DFT (r2SCAN) predicts that C substituting for N (CN) in Li2PNO2 in Cmc2_1 (12.5% C doping) has a net spin moment of the cell of 1 μB and a largest spin moment on one atom of 0.370 μB.